PBEsol gives the Y3Ir(100) surface [Pnma, #62] (3.6 Å thin film) an E_surf of 1.35 J/m2.

r2SCAN gives the (11-20) surface of LaPdAuAg [R3m] (4.6 Å film) a density of states N(E) averaged over approximately E_F ± 0.2 eV of 0.425 states/eV per atom.

PBEsol gives the (010) surface of LaInO3 [P21/m] (4.1 Å film) an IP of 5.47 eV.

PBEsol+SOC predicts that a substitutional vanadium impurity at the Cu site in rhombohedral β-CuCNS (with 25% vanadium) has a net spin magnetisation per cell of 4 μB, a largest single-site spin moment (m_max) of 2.707 μB and a largest magnitude of the atomic orbital moment μ_L of 0.064 μB.

r²SCAN+rVV10 predicts that a neutral Cu vacancy in ScCuB [Cmcm] (30-atom cell) has a density of states N(E) averaged over approximately E_F ± 0.4 eV of 0.366 states/eV per atom.

HSE06 predicts that a substitutional Ga impurity at the Zn site (GaZn) in ordered Hg0.5Zn0.5Se [I-42d, #122] (sublattice concentration 1/8) (remark: doubtful: it includes the strain energy of another functional's geometry) has a ΔE_sub of 1.09 eV.

SCAN+rVV10 predicts that a substitutional P impurity at the Se site (PSe) in Co3Se4 [I41/amd, #141] (sublattice concentration 1/16) has a density of states N(E) averaged over approximately E_F ± 0.4 eV of 0.718 states/eV per atom.

HSEsol predicts that the RuCo3(10-10) surface [P-3m1, #164] (4.4 Å thin film) has a net magnetization of 1.47 μ_B/atom.

rMS-RPBEl predicts that a neutral B interstitial in Mg5LaY2 [I4/mmm] (40-atom cell) has a density of states N(E) averaged over approximately E_F ± 0.4 eV of 0.696 states/eV per atom.

OFR2 predicts that Ga substituting for Zn in CdSnZnO3 [P21/m] (1 in 4) (remark: doubtful: it includes the strain energy of another functional's geometry) has a ΔE_sub of -0.45 eV.

optB86b-vdW predicts that the ordered GeS0.5Te0.5(11-20) surface [R3m, #160] (6.0 Å thin film) has an EA of 4.33 eV.

r²SCAN+D3(BJ) predicts that a two-dimensional (2D) nanosheet of Zr4S5SeTe2 [Pm, #6] (2 ML) (remark: doubtful) has an EA of 5.17 eV.

r2SCAN gives a neutral Co-on-Si antisite in MnCoSi2 [P4/mmm] (32-atom cell) a density of states N(E) averaged over approximately E_F ± 0.4 eV of 0.367 states/eV per atom, a spin polarization around the Fermi energy of -18.81 %, a net spin magnetisation per cell of 2.103 μB and a largest single-site spin moment (m_max) of 2.065 μB.

PET-OMAD-S (machine-learned potential) predicts that SrCa2Te3 [P-3m1, #164] has a VRH shear modulus G of 23.54 GPa, a Young's modulus E in the Hill approximation of 57.68 GPa, a single-crystal elastic constant C11 of 63.79 GPa, a single-crystal elastic constant C12 of 16.52 GPa, a single-crystal elastic constant C13 of 23.81 GPa and a single-crystal elastic constant C33 of 59.18 GPa.

PBEsol predicts that the CdAl4As4Se(11-20) surface [R3m, #160] (4.0 Å thin film) has an EA of 3.67 eV.

r2SCAN gives the SnGe2Se2Te(100) surface [Cmc21, #36] (8.7 Å thin film) an IP of 4.78 eV.